DFT results

* 4H-SiC (P63mc), Cu on C's site, 4H polytype, quasi-cubic (k) C site, charge +3, Cu relaxed off the site: r2SCAN meta-GGA off-centre shift of copper relative to the lattice site 0.53 Å
* zinc-blende InP (F-43m), Cu on In's site, charge -2: r2SCAN meta-GGA off-centre shift of copper relative to the lattice site 0.01 Å